[r²SCAN] ScFe6Si6 in P6/mmm, #191: ΔH_f = -0.4 eV/atom
[r²SCAN] FeAl in P4/mmm: magnetic moment per atom = 0.0 μB per atom
[r²SCAN] SrAu4Sn in F-43m, #216: C11 = 115 GPa, C12 = 81.7 GPa, C44 = 29.5 GPa
[r²SCAN] LaPtP in P63/mmc, #194: position of the reflectivity dip = 510 nm, reflectance at the dip minimum = 34 %
[r²SCAN+rVV10] Cs2Er2HfTe6 in C2/m, #12: average electron effective mass = 0.56 mₑ
[r²SCAN+rVV10] Cs2Bi2PaS6 in C2/m, #12: absolute local spin moment on Pa including SOC = 0.81 μ_B, total spin moment M_spin with spin–orbit coupling (SOC) = 0.90 μB per formula unit
[r²SCAN+rVV10] Ba2Au3SnSb4 in P-4m2, #115: tin 5p occupation number per atom = 2.7, antimony 5s occupation number per atom = 1.8, E_F-referenced center of mass of the occupied Sb 5s partial DOS = -9.60 eV, antimony 5p occupation number per atom = 3.8, E_F-referenced center of mass of the occupied Sb 5p partial DOS = -3.32 eV
[r²SCAN+rVV10] C8H5ClN2O6 in P-1, #2: minimum carbon–hydrogen bond distance d_min = 1.08 Å, minimum carbon–oxygen bond distance d_min = 1.21 Å, minimum oxygen–nitrogen bond distance d_min = 1.22 Å, NN C–C separation = 1.38 Å, minimum carbon–chlorine bond distance d_min = 1.71 Å